r²SCAN run on MnPtO2 (C2/m) finished: mass per unit volume = 10.19 g/cm3, cohesive energy E_c = 5.05 eV per atom, Fermi-level density of states = 0.125 per eV per atom
r2SCAN+U+rVV10 run on CsFeO2 (Pna21) finished: mass per unit volume = 4.95 g/cm3
rev-vdW-DF2 run on C4H2S4 (P1) finished: mass per unit volume = 1.94 g/cm3, decomposition energy (negative if stable) = 265 meV atom⁻¹
r²SCAN run on hexagonal NiSe (P63/mmc) finished: mass per unit volume = 7.08 g/cm3, decomposition energy (negative if stable) = -13 meV atom⁻¹, cohesive energy E_c = 3.94 eV per atom; vs experimental value: density = 7.2 g/cm³ (hexagonal, 298 K); NiSe (phase not stated): cohesive energy = 728 kJ/mol (heats of formation)
r²SCAN run on Tl2CdO4 (Fd-3m) finished: mass per unit volume = 9.11 g/cm3, decomposition energy (negative if stable) = 8 meV atom⁻¹, cohesive energy E_c = 3.28 eV per atom, Fermi-level density of states = 0.01 per eV per atom
r²SCAN run on Gd4C2H2Se (P63/mmc) finished: mass per unit volume = 7.74 g/cm3, decomposition energy (negative if stable) = 24 meV atom⁻¹, cohesive energy E_c = 5.16 eV per atom
r²SCAN run on Na7Cu2Cl11 (P-1) finished: mass per unit volume = 2.33 g/cm3, cohesive energy E_c = 3.12 eV per atom
r²SCAN run on Mn5FeSi2 (P-4m2) finished: mass per unit volume = 7.05 g/cm3, cohesive energy E_c = 3.99 eV per atom, Fermi-level density of states = 0.34 per eV per atom
GGA-PBE run on NdCr2B6 (Immm) finished: mass per unit volume = 6.11 g/cm3, decomposition energy (negative if stable) = 16 meV atom⁻¹, Fermi-level density of states = 0.48 per eV per atom
r2SCAN+D4 run on POIBr2 (Pnma) finished: mass per unit volume = 3.64 g/cm3, decomposition energy (negative if stable) = 51 meV atom⁻¹
r²SCAN run on ReTcB4 (Pmmn) finished: mass per unit volume = 10.04 g/cm3, decomposition energy (negative if stable) = -3 meV atom⁻¹, cohesive energy E_c = 6.90 eV per atom, Fermi-level density of states = 0.21 per eV per atom
r²SCAN run on TlRu2VO8 (C2) finished: mass per unit volume = 5.72 g/cm3, cohesive energy E_c = 4.94 eV per atom
r2SCAN+rVV10 run on BiTe2 (C2/m) finished: mass per unit volume = 6.96 g/cm3, decomposition energy (negative if stable) = 61 meV atom⁻¹, cohesive energy E_c = 2.68 eV per atom
r2SCAN+rVV10 run on Mg3Be2Te5 (Cmc21) finished: mass per unit volume = 4.23 g/cm3, decomposition energy (negative if stable) = 35 meV atom⁻¹, cohesive energy E_c = 3.34 eV per atom
r²SCAN run on CsAs3F10 (Pm) finished: mass per unit volume = 3.31 g/cm3, decomposition energy (negative if stable) = 30 meV atom⁻¹, cohesive energy E_c = 3.68 eV per atom
r2SCAN+rVV10 run on Cs2BaGe4 (P-4m2) finished: mass per unit volume = 4.52 g/cm3, decomposition energy (negative if stable) = 190 meV atom⁻¹, cohesive energy E_c = 3.14 eV per atom, Fermi-level density of states = 0.41 per eV per atom